Calculated properties

At the SevenNet-l3i5 (machine-learned potential) level, tetragonal O₅Sc₂Sr₃Te [No. 123] shows a Hill shear modulus of 35.89 GPa, a VRH-averaged elastic modulus E of 93.63 GPa, an elastic constant C11 of 145.8 GPa, an elastic constant C12 of 92.76 GPa, an elastic constant C13 of 46.15 GPa and an elastic constant C33 of 95.07 GPa.
At the SevenNet-l3i5 (machine-learned potential) level, trigonal Mn₃Pb₃Se₅Te [No. 156] shows a Hill shear modulus of 20.17 GPa, a VRH-averaged elastic modulus E of 53.45 GPa, an elastic constant C11 of 69.65 GPa, an elastic constant C12 of 39.29 GPa, an elastic constant C13 of 38.77 GPa and an elastic constant C33 of 87.21 GPa.